Simulation summary

| compound | symmetry | method | onset of strong absorption (10 per μm) [eV] | reflectance at 589 nm [%] | refractive index at 589 nm | extinction coefficient at 589 nm | refractive index at 193 nm | extinction coefficient at 193 nm |
|---|---|---|---|---|---|---|---|---|
| AgLaF₄ | P4/mmm, no. 123 | HSE06 | 7.681 | 4.283 | 1.522 | 0.000 | 1.667 | 0.015 |